Formula, Case, Method, Remark, Result
near-interface V_O at the 4H-SiC(11-20)/SiO2 interface, "2-coordinated site (all Si) in amorphous SiO2, 1.7 Å away from interface 2", HSE06, one site in one model, "spin-only total magnetic moment of the supercell, charge state -1 1 Bohr magnetons; shortest Si-Si distance across the vacancy in charge state -1 2.50 Å; largest atomic Hirshfeld spin population, on Si, charge state -1 0.44 Bohr magnetons"
substitutional B on the Ti site 4.2 Å below the Si-terminated C49-TiSi2(021) surface, "axes a < c < b, B relaxes off the site", BEEF-vdW on rescaled rev-vdW-DF2 geometries, "the same calculation in rev-vdW-DF2 missed its lab check on pure metals; the real surface would probably be partly covered by its own adatoms; metastable, as a structure with a displaced host atom lies lower", "E_subst for B replacing Ti, with μ(B) = E(BH3, gas) − (3/2)E(H2, gas) and μ(Ti) = E(solid Ti) per atom 3.54 eV"
OH⁻-mediated Si–Sn bond scission in the SiGeSn model cluster Si(OH)3-SnH3 in water, "extra explicit waters: 3, etchant: 1 M, mechanism: associative", PBE0-D3(BJ)/SMD//B3LYP-D4, this method missed its lab check, "free energy of the pre-reaction complex with respect to the isolated reactants at 25 °C -18.3 kJ mol⁻¹; G(TS1) − G(separated reactants) for Si–O bond formation with H transfer at 25 °C 38.8 kJ mol⁻¹; G(first intermediate, adduct) − G(separated reactants) at 25 °C 13.3 kJ mol⁻¹; Gibbs energy at 25 °C of the second transition state, where the silicon–tin bond breaks, referenced to infinitely separated reactants 29.5 kJ mol⁻¹; Gibbs energy of the 2nd intermediate with respect to the infinitely separated reactants at 25 °C (bond ruptured, new group attached to the centre) -82.3 kJ mol⁻¹; Gibbs energy ΔG of transition state 3 (hydrogen transfer step) with respect to infinitely separated reactants at 25 °C -34.7 kJ mol⁻¹"
solid Co(C8H17N4)2 (C8H17N4 has SMILES CN(C)N=CC=N[N-]C(C)(C)C), P-1 molecular crystal with 2 formula units in the primitive unit cell, rev-vdW-DF2, -, mean Co–N bond distance 1.942 Å; shortest intermolecular hydrogen–hydrogen contact distance 2.11 Å; nearest C–H distance between neighboring molecules 2.75 Å; shortest intermolecular carbon–carbon contact distance 3.34 Å
beta-silicon nitride, "Hg atom occupying a Si lattice site (HgSi), energetically preferred configuration in each charge state", HSE06, the supercell may bias an open shell's anisotropy; it may have changed its form; not checked against measurements, thermodynamic transition level ε(-1/-2) relative to the valence band maximum under +2% biaxial strain in the (001) plane 1.570 eV
InGaZnO4 (amorphous), "O atom (bonded to 1 In, 1 Ga and 1 Zn; 3.53 Å from the defect) at interstitial H (charge -1; as H on metal; nearest metals Zn at 1.6 Å, Zn at 1.8 Å, In at 2.7 Å, In at 2.7 Å and Zn at 3.2 Å)", r2SCAN, "such values missed their lab check; a learned potential made the glass; usually not the lowest form at this charge; includes a lasting rearrangement of the glass; the sign means little, as η is near 1", C_Q(¹⁷O) 4.03 MHz; asymmetry parameter η of the electric field gradient tensor 0.95
a-HfO2 (6.7 OH/nm²), "reaction O-H* + HfCpCl3 → O-Hf(C5H5)Cl2* + HCl (HfCpCl3 = trichloro(cyclopentadienyl)hafnium) at a full inhibitor layer of (dimethylamino)trimethylsilane (bound by SiMe3(NMe2) + H* → SiC3H9* + C2H7N; 2.5 per nm²), 1.19 nm² of surface per supercell", ωB97M-V//r2SCAN+rVV10, not checked against measurements; one patch of a glass that a learned potential made, reaction energy from the separated reactants to the separated products -0.18 eV
amorphous indium gallium zinc oxide with an atomic ratio of In:Ga:Zn = 2:1:1, "O atom (bonded to 1 In, 1 Ga and 1 Zn; 2.66 Å from the defect) at interstitial H (charge -1; as a hydroxyl; nearest metals Zn at 2.4 Å, Ga at 2.9 Å, In at 2.9 Å, In at 2.9 Å and In at 3.0 Å)", LAK on r2SCAN geometries, "such values missed their lab check; a learned potential made the glass; it may ionize in a larger cell; metals trap two of the electrons, and in HSE06 such forms are almost never as stable as charge +1", C_Q(¹⁷O) 5.17 MHz
rock salt AlN with In on 16.7% of the cation sites, "stress-free, one quasi-random Al40In8N48 cell", r2SCAN, the same calculation in r2SCAN+rVV10 missed its lab check, total energy relative to the wurtzite structure 467.0 meV per formula unit
"slab model of the monoclinic ZrO2 (-101) surface (P21/c, free-standing, 8 cation layers)", each surface carrying 3 added NH3 per 35 Å², r2SCAN+rVV10, not checked against measurements; some molecules are loosely bound and turn easily; sensitive to the arrangement of H, cation Bader charge averaged over cation layer 1 (layer 1 at the face with the higher vacuum level) 2.64 e; cation Bader charge averaged over cation layer 2 (layer 1 at the face with the higher vacuum level) 2.68 e; cation Bader charge averaged over cation layer 3 (layer 1 at the face with the higher vacuum level) 2.67 e; cation Bader charge averaged over cation layer 4 (layer 1 at the face with the higher vacuum level) 2.67 e; cation Bader charge averaged over cation layer 5 (layer 1 at the face with the higher vacuum level) 2.67 e; cation Bader charge averaged over cation layer 6 (layer 1 at the face with the higher vacuum level) 2.67 e
face-centred cubic Ir(111) / O / face-centred cubic Ir(111) stack with O at 3.5 × 10¹⁴ cm⁻², "lower layer first, close-packed directions parallel, aligned electrodes", r2SCAN, an idealized interface, "Bader charge of interlayer O, averaged over atoms -0.84 e; closest O-Ir approach 1.94 Å"
gaseous GaMe3(AsH3), name: (arsine)trimethylgallium, ωB97M-V//ωB97X-D3(BJ), -, cation relaxation energy (E_relaxed − E_neutral geometry) -1.03 eV
tetragonal P42/nmc Hf0.5Zr0.5O2 with Ca substituting 6.25% of the cation sites and charge-compensating vacancies on 3.12% of the O sites, "zero external stress, random alloy modelled by one Hf15Zr15Ca2O62 SQS", r2SCAN+rVV10, "the tetragonal cell is distorted, and is tetragonal only on average", crystal density 7.923 g/cm³; ω_eff of the polar phonons 246 cm⁻¹
amorphous SiO2 with 4.1 Si-CH3 per nm², "C atom (in a molecule with no bond to the surface; bonded to H, C and 2 Co) of intact adsorbed dicobalt hexacarbonyl tert-butylacetylene, coverage 0.69 per nm²", r2SCAN on r2SCAN+rVV10 geometries, "one small patch, and a learned potential made the glass", "Bader effective charge of carbon in the ground state -0.29 e; Bader atomic charge q(C) in the core-hole final state, hole charge counted -1.25 e; increase in the adsorbate's Bader electron population with the core hole (an overestimate of the charge transfer) 0.04"
H-covered Si(001)-2×1 with unrebonded SB steps, "reaction SiHCl3(g) + H* → SiHCl2* + HCl(g) (exchange with a surface group; the two bonds swap partners) at a surface Si atom at a step's edge, 4.73 nm² cell", ωB97M-V//r2SCAN+rVV10 with a CCSD(T) cluster correction, not checked against measurements, "precursor-state adsorption energy before reaction (negative = bound) -0.38 eV; reaction energy from separated reactants to separated products 0.76 eV; energy of reaction from isolated reactants to adsorbed products, before any product desorbs 0.53 eV; energy of desorption of the gaseous product 0.23 eV"
clean (0001) surface of Co, "reaction SiMe3* → SiMe2* + Me* (further dissociation; following SiMe3(NMe2) → SiMe3* + NMe2*; the grafted Si is bonded to three Co of the surface), slab model with a 0.84 nm² lateral cell", RPBE//r2SCAN+rVV10, not checked against measurements, reaction energy 0.33 eV; ΔE to the best-site product found 0.02 eV